r2SCAN meta-GGA run on β-silicon nitride, arsenic replacing silicon (AsSi), net spin moment: 0 μB for charge -1, 1 μB for charge -2 (remark: it has rearranged away from the named sites; one charge is never the lowest (negative U); such energies were too low in their lab check) finished: Franck-Condon photoionization energy for electron release from charge -2 = 2.35 eV, vertical transition energy for radiative hole capture, initial charge state -2 = 2.64 eV
RPBE//rev-vdW-DF2 run on the reaction cyclo[C(CH2CH3)CH2CH2CH2CH]* → cyclo[C(CH2CH3)CH2CH2CHCH]* + H* on Ru(10-11) finished: barrier height from the adsorbed reactant to the transition state = 0.31 eV, apparent activation energy relative to the gas-phase reactant = 0.38 eV
r2SCAN meta-GGA run on zircon-type hafnium silicate, silicon-site vacancy paired with a hydrogen interstitial (V_Si–Hᵢ), lowest-energy structure taken separately for each charge (remark: not checked against measurements) finished: lowest principal value of the elastic dipole tensor for q = -3, E_F = E_VBM (positive = expansive) = 10.6 eV, middle of the three eigenvalues of the elastic dipole P, charge state q = -3, Fermi level pinned at the VBM, P > 0 for expansion = 11.7 eV, largest principal value of the elastic dipole tensor in charge state -3 with the Fermi level at the VBM (positive for lattice expansion) = 19.8 eV
transition-state theory on r2SCAN+rVV10 run on bare Ir(111), reaction NMe2* + H* → HNMe2 (ligand's removal by adsorbed hydrogen; following HNMe2 → NMe2* + H*), 1.02 nm² cell (remark: not checked against measurements; the products lie above the transition state) finished: log₁₀ of the first-order rate constant for barrier crossing at 100 °C, in s⁻¹ = 3.4, log₁₀ of the first-order rate constant for barrier crossing at 200 °C, in s⁻¹ = 5.5, log₁₀ of the first-order rate constant for barrier crossing at 300 °C, in s⁻¹ = 6.9, log₁₀ of the first-order rate constant for barrier crossing at 400 °C, in s⁻¹ = 7.9
r2SCAN meta-GGA run on Ti-doped zinc-blende Al₀.₇₅Sc₀.₂₅N (12.5% of cation sites) with 4.17% compensating cation vacancies, relaxed lattice parameters and positions (zero stress), one Al₂₈Sc₁₂Ti₆N₄₈ SQS, no configurational averaging (remark: not checked against measurements) finished: energy difference from the wurtzite phase, E − E_wurtzite = 113.0 meV per formula unit
transition-state theory on optB88-vdW//r2SCAN+rVV10 run on amorphous HfO₂ surface with an OH density of 6.7 nm⁻², reaction C3H9OSi* + H* → C3H10OSi at a full inhibitor layer of hexamethyldisilazane (bound by SiMe3(NHSiMe3) + H* → SiC3H9* + SiC3H11N; 2.5 per nm²), 1.19 nm² supercell (remark: r2SCAN+rVV10 missed its lab check on layers' densities and losses; one patch of a glass that a learned potential made) finished: activation energy of the forward reaction from the local Arrhenius slope at 250 °C = 0.65 eV, lg(k_forward/s⁻¹) at 250 °C = 6.1, Arrhenius activation energy of the gaseous product's desorption step, 250 °C = 1.45 eV, log10(k_des/s⁻¹) of the gaseous product at 250 °C = 4.5
ωB97M-V//ωB97X-D3(BJ) run on dissociative electron attachment to gas-phase SiF₂I₂ yielding SiFI₂⁻ + F (remark: not checked against measurements) finished: 0 K thermochemical threshold energy = 3.24 eV
DFT (PBEsol) run on Mg-substituted m-phase Hf₀.₅Zr₀.₅O₂ (P21/c) with a Mg cation fraction of 3.12% and a compensating O-vacancy fraction of 1.56%, in-plane cell vectors of the polar phase's (001) plane scaled by -2% biaxial strain, own orientation of lowest energy, one special quasi-random Zr₁₆Hf₁₅MgO₆₃ cell (remark: not checked against measurements) finished: pseudocubic lattice parameter, shortest axis = 4.932 angstrom, second-longest pseudocubic lattice parameter = 5.129 angstrom, largest of the three pseudocubic cell lengths = 5.359 angstrom
ωB97X-D3(BJ) run on gaseous AlMe(NMe2)2⁺, doublet, cation of: bis(dimethylamido)(methyl)aluminium finished: Al Hirshfeld charge = 0.65 e, Hirshfeld charge of the methyl ligand = -0.09 e, lowest Hirshfeld charge on a single dimethylamido ligand = -0.04 e, most positive Hirshfeld (stockholder) charge on a coordinated N(CH₃)₂ group = 0.48 e, Al Hirshfeld spin population = 0.03, Hirshfeld spin population on CH₃ = 0.01
HSE06 on r2SCAN geometries run on cerium-doped R3m InGaZnO₄ with a dopant concentration of 3.1×10²¹ cm⁻³ (25% of the gallium sites), crystalline, separate Ga and Zn layers, periodic dopants (q = 0), undoped r2SCAN cell, w/o SOC (remark: not checked against measurements) finished: calculated VBM-referenced mean energy of the in-gap impurity band (IB) for majority spin = 2.90 eV, calculated lower edge of the majority-spin in-gap impurity band relative to the VBM = 2.42 eV, calculated height of the majority-spin in-gap dopant band top above the VB edge = 3.03 eV, fractional occupation of the majority-spin impurity band in the band gap = 99 %, projection of the spin-up (majority) in-gap impurity band onto the Ce atom = 88 %, degree of localisation of the majority-spin in-gap impurity band on the atoms neighbouring Ce = 1 %
LC-ωPBE-D3(BJ)/SMD//B3LYP-D4 run on oxidative attack of aqueous HO₂⁻ on the Ge–Si bond of the Ge(OH)₂F–SiH₃ cluster model of SiGe, 3 additional explicit water molecules, 1 M etchant, stepwise oxidation (remark: this method missed its lab check; the change with temperature is unreliable; ωB97M-V's barriers for Ge and SiGe are far above those from measured etch rates) finished: log10 k (Eyring, per bond, k in s⁻¹, 80 °C, 1 M etchant) = -1.6
ωB97X-D3(BJ) run on gaseous SiPhF2⁺, singlet, cation of: difluoro(phenyl)silicon finished: r(Si-C) (center to ligand) = 1.761 angstrom, r(Si-F) (center to ligand) = 1.544 angstrom, θ(C–Si–F) = 123 degrees, angle between two Si–F bonds = 113 degrees
one-shot HSE06 on r2SCAN+rVV10 orbitals and geometries run on slab model of the monoclinic ZrO₂ (100) surface (P21/c, free-standing, 6 cation layers), with 2 adsorbed NH₃ per face in a 28 Å² surface unit cell (remark: not checked against measurements; sensitive to the arrangement of H; the k-mesh can miss a band edge) finished: electron affinity from the bulk CBM, averaged over both surfaces = -0.09 eV
r2SCAN-D4//PBE0-D3(BJ) run on gas-phase reaction PtCl2 → PtCl + Cl (remark: not checked against measurements; spin-orbit coupling is treated only roughly; the program warned about an electronic state) finished: heat of reaction, ΔH, at 298 K = 380.1 kJ/mol
ωB97M-V//r2SCAN+rVV10 run on NH2 adsorbed on Si0.5Ge0.5(100), with OH on each dimer's Si and H on its Ge, on alternate sides of the row, coverage 0.82 per nm², intact (remark: not checked against measurements; one random arrangement of the alloy; at best metastable, as a reacted form is lower in r2SCAN+rVV10; a bond of the surface opens) finished: adsorption energy (negative if bound) = -2.26 eV
HSE06 hybrid DFT run on hole-induced peroxide defect (self-trapped holes, net charge +2) in amorphous In-Ga-Zn oxide of atomic ratio In:Ga:Zn = 5:1:3, averaged over sites at the valence band maximum, Fermi level at the CBM, relative to the defect-free film (remark: a learned potential made the glass; not checked against measurements, and a related check on crystals missed) finished: formation energy of the defect in the +2 charge state = 2.52 eV
r2SCAN+rVV10 run on Cu2O(100) with 5.6 bridging OH per nm² (a model of copper's native oxide), bis(ethylcyclopentadienyl)ruthenium adsorbed on a full inhibitor layer of butylphosphonic acid (bound by BuPO3H2 + OH* → PC4H10O3* + H2O; 5.6 per nm²), 1.43 nm² cell (remark: not checked against measurements; crowded by its periodic images) finished: adsorption energy of the intact molecule, negative when bound = -0.50 eV
r2SCAN-D4//PBE0-D3(BJ) run on gas-phase reaction Ti(NMe2)4 → TiH(NMe2)3 + MeN=CH2 (remark: not checked against measurements) finished: single-step barrier height in enthalpy at 298 K = 198.1 kJ/mol
harmonic transition-state theory on rev-vdW-DF2 run on decomposition of adsorbed Rh(CH₂CHCH)(CO)₂ to adsorbed Rh(CO)₂ and adsorbed CH₂CHCH on Rh(111) with 9.9 preadsorbed O atoms per nm², surface cell area 1.01 nm² (remark: this method missed its lab check on clean surfaces' barriers; the layer rearranges into a higher form than its reference, and a lower one may exist; the search may have missed a lower arrangement of the layer) finished: log10 k_f(200 °C) in s⁻¹ = -0.9, log10 k_f(300 °C) in s⁻¹ = 1.7, log10 k_f(400 °C) in s⁻¹ = 3.6, log10 of the reverse rate coefficient in s⁻¹ per surface site at 300 °C, for unit coverages of the reacting species = 0.8
r2SCAN+rVV10 run on clean W(110) surface after uptake of 4.7 Cl atoms/nm², 0.85 nm² surface cell finished: avg. Bader partial charge, added Cl on 3 W = -0.63 e, d(Cl-W), mean for added Cl bonded to 3 W = 2.553 angstrom
r2SCAN meta-GGA run on polar orthorhombic (Pca21) Hf0.5Zr0.5O2 with Gd on 3.12% of the cation sites, Sc on 3.12% of the cation sites and compensating vacancies on 1.56% of the O sites, stress-free, one quasi-random Hf15Zr15GdScO63 cell, lowest unconstrained path found for polarization reversal in 32 formula units (remark: not checked against measurements) finished: energy barrier for polarization reversal = 38.2 meV per formula unit
harmonic transition-state theory on optB88-vdW//rev-vdW-DF2 run on the reaction Ti(N(CH3)2)2(NH3)Cl* → Ti(N(CH3)2)2(HCl)(NH2)* on N/Ti-terminated TiN(100) (remark: the same calculation in rev-vdW-DF2 missed its lab check on barriers) finished: log10 k_f(200 °C) in s⁻¹ = -2.8, log10 k_f(300 °C) in s⁻¹ = 0.1, log10 k_f(400 °C) in s⁻¹ = 2.2
CCSD(T)//ωB97X-D3(BJ) run on appearance of O⁺ from gaseous HCO under electron impact (co-products: CH + 2 e⁻) (remark: not checked against measurements) finished: 0 K thermochemical threshold energy = 21.67 eV
r2SCAN meta-GGA run on cubic STO (Pm3̄m, No. 221), cubic perovskite structure, in tension along [110], other stresses relaxed (remark: in r2SCAN the structure is unstable, or nearly so, even before it's strained; run without spin, though a magnetic state lies lower at the highest stress) finished: true stress in tension at 30% strain = 52.8 GPa, true stress in tension at 32.5% strain = 54.4 GPa, true stress in tension at 35% strain = 55.7 GPa, true stress in tension at 37.5% strain = 56.6 GPa, true stress in tension at 40% strain = 56.9 GPa, true stress in tension at 42.5% strain = 56.7 GPa
r2SCAN meta-GGA run on silicon (Fd3̄m, No. 227), ordered alloy formed by replacing 1 out of every 16 Si atoms with O, neutral Imm2-Si₁₅O under uniaxial tensile stress along [111] (remark: the cell distorts with no load, and only one orientation of that was followed) finished: dilatation at 15% applied strain in tension = 11.1 %, dilatation at 17.5% applied strain in tension = 13.3 %, dilatation at 20% applied strain in tension = 15.5 %, dilatation at 22.5% applied strain in tension = 18.3 %
DFT (PBEsol) run on barium-doped HfO₂ in the polar Pca2_1 phase, Ba on 3.12% of cation sites with compensating V_O on 1.56% of O sites, film orientation (111), biaxial strain +2%, one Hf₃₁BaO₆₃ SQS, switching path: uniform, via Pbcm, oxygen through the cation planes (remark: the same calculation in r2SCAN+rVV10 missed its lab check; real films switch at far lower fields) finished: intrinsic E_c from the steepest slope of the path (forward) = 20.1 MV/cm, intrinsic E_c from the steepest slope of the path (backward) = 17.6 MV/cm
r2SCAN+rVV10 run on adsorbed titanium cluster of 3 atoms on the clean W-terminated WC(0001) surface, most stable flat-lying geometry finished: shortest Ti-Ti internuclear distance in the cluster = 2.98 angstrom, d_min(W_surf) = 2.68 angstrom, net atomic charge summed over the cluster, Bader method = 1.97 e, net spin magnetisation of the cluster by Hirshfeld partitioning = 1.5 μB, adhesion energy relative to the free cluster frozen in its supported geometry (positive = bound) = 11.36 eV
r2SCAN meta-GGA run on amorphous mixed oxide of indium, gallium and zinc in the atomic proportions 5:1:6, In atom (bonded to 5 O and 1 H; to 6 O without the defect; 1.83 Å from the defect) at an O vacancy holding one H (charge -1; as H on metal; the missing O was bonded to 1 In, 1 Ga and 2 Zn; nearest metals Zn at 1.9 Å, Ga at 1.9 Å, In at 2.2 Å, Zn at 2.3 Å and Zn at 3.4 Å) (remark: not checked against measurements; a learned potential made the glass; it may ionize in a larger cell; metals trap two of the electrons, and in HSE06 such forms are almost never as stable as charge +1; without the cell's charged background, about 0.2 eV higher per unit of positive charge; with the core hole its sign may differ) finished: initial-state In 1s core-level shift (CLS) from the mean In binding energy in the defect-free film = 0.32 eV, In 1s BE shift (initial state only, same atom, defective minus pristine) = 0.40 eV
r2SCAN meta-GGA run on gallium nitride, nickel replacing gallium (NiGa), lowest-energy structure taken separately for each charge (remark: not checked against measurements) finished: (0/1-) level relative to the valence band maximum = 1.55 eV, pressure coefficient of ε(0/-1) − E_V = 11 meV/GPa, pressure dependence of the (0/-1) level depth below E_C, d(E_C − E_T)/dP = 24 meV/GPa
HISS run on Si DB with three O nearest neighbours near the Si(001)/SiO₂ interface (model #4), 3.3 Å into the a-SiO₂ from interface 1 (remark: one site in one model; shallow levels aren't counted; its depth differs with its charge) finished: equilibrium trap charge state with E_F at E_v of Si = 1 e, q(E_F = E_C), Si = 0.00 e
transition-state theory on RPBE//r2SCAN+rVV10 run on mixed-dimer (2×4) reconstruction of otherwise bare GaP(001), reaction CH3* + H* → CH4(g) (recombinative desorption) at the two atoms of one dimer (Ga-CH3 and P-H), 2.36 nm² surface cell (remark: r2SCAN+rVV10 missed its lab check on barriers; a higher saddle may lie on the way; the surface rearranged as it relaxed) finished: log₁₀ of the first-order rate constant for barrier crossing at 400 °C, in s⁻¹ = 1.6, log₁₀ of the first-order rate constant for barrier crossing at 550 °C, in s⁻¹ = 3.7, log₁₀ of the first-order rate constant for barrier crossing at 700 °C, in s⁻¹ = 5.1
optB88-vdW//rev-vdW-DF2 run on reaction 3 MoO2I2(g) + SiH(CH3)3(g) → Mo(s) + 2 MoOI3(g) + SiO(g) + 3 CO(g) + 5 H2(g) (remark: this method missed its lab check, putting depositions too far uphill) finished: ΔE_el for the reaction = 9.04 eV, ΔG_rxn (200 °C, each gas at 1 bar) = 3.53 eV, ΔG_rxn (300 °C, each gas at 1 bar) = 2.58 eV, ΔG_rxn (400 °C, each gas at 1 bar) = 1.63 eV